Computed values

When the complexation equilibrium [Fe(C5H7O2)(H2O)4]²⁺ + C5H7O2⁻ ⇌ [Fe(C5H7O2)2(H2O)2]⁺ + 2 H2O in water (ligand, in any protonation state: acetylacetonate) is calculated with ωB97M-V/C-PCM//B3LYP-D4 with no outer waters (remark: the same calculation in ωB97M-V/SMD missed its lab check), the log10 of the binding constant at 25 °C is 28.8. We ran PBE0-D3(BJ)/SMD//B3LYP-D4 with 12 explicit outer waters on the conversion of [Ru(C2H8N2)(H2O)4]²⁺ to [Ru(C2H8N2)2(H2O)2]²⁺ in water with uptake of one C2H8N2 and loss of 2 H2O (ligand, in any protonation state: ethylenediamine) (remark: the same calculation in ωB97M-V/SMD missed its lab check; the method's mean absolute error on like measurements is 3.3 log units; a structure keeps a stray imaginary mode) and found that its log10 of the binding constant at 25 °C is 18.7. We ran ωB97M-V/SMD//B3LYP-D4 with 12 explicit outer waters on the complexation equilibrium [Bi(H3SiO4)(H2O)7]²⁺ + H3SiO4⁻ ⇌ [Bi(H3SiO4)2(H2O)3]⁺ + 4 H2O in water (ligand, in any protonation state: silicate) (remark: this method missed its lab check; the method's mean absolute error on like measurements is 2.5 log units; a structure keeps a stray imaginary mode) and found that its log10 of the binding constant at 25 °C is 10.2 and its standard Gibbs energy of reaction at 25 °C is -58.4 kJ/mol. When the formation of [Ce(NCS)(H2O)7]²⁺ from [Ce(H2O)8]³⁺ and NCS⁻ in aqueous solution with release of H2O (ligand, in any protonation state: thiocyanate) is calculated with PBE0-D3(BJ)/SMD//B3LYP-D4 with 12 explicit outer waters (remark: the same calculation in ωB97M-V/SMD missed its lab check; the method's mean absolute error on like measurements is 3.3 log units), the log10 of the binding constant at 25 °C is 2.0. We ran PBE0-D3(BJ)/SMD//B3LYP-D4 with no outer waters on the complexation equilibrium [Zn(H2O)6]²⁺ + C5H10NO2S⁻ ⇌ [Zn(C5H10NO2S)(H2O)3]⁺ + 3 H2O in water (ligand, in any protonation state: L-methioninate) (remark: the same calculation in ωB97M-V/SMD missed its lab check; the method's mean absolute error on like measurements is 10.0 log units) and found that its log10 of the binding constant at 25 °C is 16.1. We ran PBE0-D3(BJ)/SMD//B3LYP-D4 with no outer waters on the aqueous 1:1 reaction of [Mn(H2O)6]³⁺ with the HPO4²⁻ anion yielding [Mn(H2PO4)(OH)(H2O)4]⁺ plus H2O (ligand, in any protonation state: phosphate) (remark: the same calculation in ωB97M-V/SMD missed its lab check; the method's mean absolute error on like measurements is 10.0 log units) and found that its log10 of the binding constant at 25 °C is 35.3. When the aqueous equilibrium [Sc(SO4)(H2O)5]⁺ + SO4²⁻ ⇌ [Sc(SO4)2(H2O)4]⁻ + H2O (ligand, in any protonation state: sulfate) is calculated with ωB97M-V/SMD//B3LYP-D4 with no outer waters (remark: this method missed its lab check; the method's mean absolute error on like measurements is 9.3 log units), the log10 of the binding constant at 25 °C is 11.5 and the standard Gibbs energy of reaction at 25 °C is -65.5 kJ/mol. We ran r²SCAN-D4/SMD//B3LYP-D4 with 12 explicit outer waters on the aqueous equilibrium [La(C3H2O4)(H2O)8]⁺ + C3H2O4²⁻ ⇌ [La(C3H2O4)2(H2O)7]⁻ + H2O (ligand, in any protonation state: malonate) (remark: the same calculation in ωB97M-V/SMD missed its lab check; the method's mean absolute error on like measurements is 2.9 log units) and found that its log10 of the binding constant at 25 °C is 0.7. We ran LC-ωPBE-D3(BJ)/SMD//B3LYP-D4 with no outer waters on the aqueous equilibrium [Fe(H2O)6]³⁺ + C7H6N2 ⇌ [Fe(C7H6N2)(H2O)5]³⁺ + H2O (ligand, in any protonation state: benzimidazole) (remark: the same calculation in ωB97M-V/SMD missed its lab check; the method's mean absolute error on like measurements is 10.4 log units) and found that its log10 of the binding constant at 25 °C is 6.2. We ran LC-ωPBE-D3(BJ)/SMD//B3LYP-D4 with no outer waters on the aqueous equilibrium [Sr(H2O)9]²⁺ + C3H2O4²⁻ ⇌ [Sr(C3H2O4)(H2O)7] + 2 H2O (ligand, in any protonation state: malonate) (remark: the same calculation in ωB97M-V/SMD missed its lab check; the method's mean absolute error on like measurements is 10.4 log units) and found that its log10 of the binding constant at 25 °C is 6.6. When the reaction [Ru(C2H3O2)(H2O)5]⁺ + C2H3O2⁻ ⇌ [Ru(C2H3O2)2(H2O)4] + H2O in water (ligand, in any protonation state: acetate) is calculated with PBE0-D3(BJ)/SMD//B3LYP-D4 with no outer waters (remark: the same calculation in ωB97M-V/SMD missed its lab check; the method's mean absolute error on like measurements is 10.0 log units), the log10 of the binding constant at 25 °C is 9.0. When the reaction [Ru(NO3)(H2O)5]⁺ + NO3⁻ ⇌ [Ru(NO3)2(H2O)4] + H2O in water (ligand, in any protonation state: nitrate) is calculated with ωB97M-V/SMD//B3LYP-D4 with 12 explicit outer waters (remark: this method missed its lab check; the method's mean absolute error on like measurements is 2.5 log units), the log10 of the binding constant at 25 °C is -1.0 and the standard Gibbs energy of reaction at 25 °C is 5.5 kJ/mol. We ran PBE0-D3(BJ)/SMD//B3LYP-D4 with 12 explicit outer waters on [Ca(H2O)8]²⁺ + C10H12N2O8⁴⁻ ⇌ [Ca(C10H12N2O8)(H2O)2]²⁻ + 6 H2O (aq) (ligand, in any protonation state: ethylenediaminetetraacetate) (remark: the same calculation in ωB97M-V/SMD missed its lab check; the method's mean absolute error on like measurements is 3.3 log units) and found that its log10 of the binding constant at 25 °C is 28.1. We ran ωB97M-V/SMD//B3LYP-D4 with no outer waters on the formation of the neutral complex [VO(C3H2O4)(H2O)3] from [VO(H2O)5]²⁺ and C3H2O4²⁻ with release of 2 H2O in aqueous solution (ligand, in any protonation state: malonate) (remark: this method missed its lab check; the method's mean absolute error on like measurements is 9.3 log units) and found that its log10 of the binding constant at 25 °C is 22.6 and its standard Gibbs energy of reaction at 25 °C is -129.0 kJ/mol. When the reaction [Pd(CH3N5)(OH)(H2O)2]⁺ + CH2N5⁻ ⇌ [Pd(CH2N5)(CH3N5)(OH)(H2O)] + H2O in water (ligand, in any protonation state: 5-aminotetrazolate) is calculated with LC-ωPBE-D3(BJ)/SMD//B3LYP-D4 with no outer waters (remark: the same calculation in ωB97M-V/SMD missed its lab check; the method's mean absolute error on like measurements is 10.4 log units), the log10 of the binding constant at 25 °C is 12.8. When NH2OH binding to [Rh(H2O)6]³⁺ in water (giving [Rh(NH2OH)(H2O)5]³⁺ + H2O) (ligand, in any protonation state: hydroxylamine) is calculated with DLPNO-CCSD(T)/CBS//B3LYP-D4 plus ωB97M-V/SMD solvation with no outer waters (remark: the same calculation in ωB97M-V/SMD missed its lab check; the method's mean absolute error on like measurements is 9.5 log units), the log10 of the binding constant at 25 °C is 13.1. We ran LC-ωPBE-D3(BJ)/SMD//B3LYP-D4 with no outer waters on the complexation reaction [Ce(C2O4)(H2O)7]⁺ + C2O4²⁻ → [Ce(C2O4)2(H2O)4]⁻ + 3 H2O in water (ligand, in any protonation state: oxalate) (remark: the same calculation in ωB97M-V/SMD missed its lab check; the method's mean absolute error on like measurements is 10.4 log units) and found that its log10 of the binding constant at 25 °C is 11.7. When the aqueous equilibrium [InBr(H2O)5]²⁺ + Br⁻ ⇌ [InBr2(H2O)4]⁺ + H2O is calculated with ωB97M-V/SMD//B3LYP-D4 with 12 explicit outer waters (remark: this method missed its lab check; the method's mean absolute error on like measurements is 2.5 log units), the log10 of the binding constant at 25 °C is 1.4 and the standard Gibbs energy of reaction at 25 °C is -8.3 kJ/mol. When the complexation equilibrium [Pb(C6H4O2)(H2O)2](aq) + C6H4O2²⁻(aq) ⇌ [Pb(C6H4O2)2]²⁻(aq) + 2 H2O (ligand, in any protonation state: catecholate) is calculated with ωB97M-V/SMD//B3LYP-D4 with no outer waters (remark: this method missed its lab check; the method's mean absolute error on like measurements is 9.3 log units), the log10 of the binding constant at 25 °C is 14.3 and the standard Gibbs energy of reaction at 25 °C is -81.4 kJ/mol. We ran ωB97M-V/C-PCM//B3LYP-D4 with no outer waters on C2H3N3 binding to [Ir(H2O)6]³⁺ in water (giving [Ir(C2H3N3)(H2O)5]³⁺ + H2O) (ligand, in any protonation state: 1,2,4-triazole) (remark: the same calculation in ωB97M-V/SMD missed its lab check) and found that its log10 of the binding constant at 25 °C is 15.6. We ran LC-ωPBE-D3(BJ)/SMD//B3LYP-D4 with no outer waters on the aqueous equilibrium [Co(NO3)2(H2O)3] + NO3⁻ ⇌ [Co(NO3)3(H2O)3]⁻ (ligand, in any protonation state: nitrate) (remark: the same calculation in ωB97M-V/SMD missed its lab check; the method's mean absolute error on like measurements is 10.4 log units) and found that its log10 of the binding constant at 25 °C is -1.3. When the aqueous equilibrium [Co(C3H4N2)(H2O)5]³⁺ + C3H4N2 ⇌ [Co(C3H4N2)2(H2O)4]³⁺ + H2O (ligand, in any protonation state: pyrazole) is calculated with r²SCAN-D4/SMD//B3LYP-D4 with 12 explicit outer waters (remark: the same calculation in ωB97M-V/SMD missed its lab check; the method's mean absolute error on like measurements is 2.9 log units), the log10 of the binding constant at 25 °C is 6.7. We ran r²SCAN-D4/SMD//B3LYP-D4 with 12 explicit outer waters on the aqueous equilibrium [Fe(C3H2O4)2(H2O)2]⁻ + C3H2O4²⁻ ⇌ [Fe(C3H2O4)3]³⁻ + 2 H2O (ligand, in any protonation state: malonate) (remark: the same calculation in ωB97M-V/SMD missed its lab check; the method's mean absolute error on like measurements is 2.9 log units) and found that its log10 of the binding constant at 25 °C is 0.1. When the conversion of [Sn(NH2OH)(H2O)4]²⁺ to [Sn(NH2OH)2(H2O)2]²⁺ in water with uptake of one NH2OH and loss of 2 H2O (ligand, in any protonation state: hydroxylamine) is calculated with LC-ωPBE-D3(BJ)/SMD//B3LYP-D4 with no outer waters (remark: the same calculation in ωB97M-V/SMD missed its lab check; the method's mean absolute error on like measurements is 10.4 log units), the log10 of the binding constant at 25 °C is 5.2.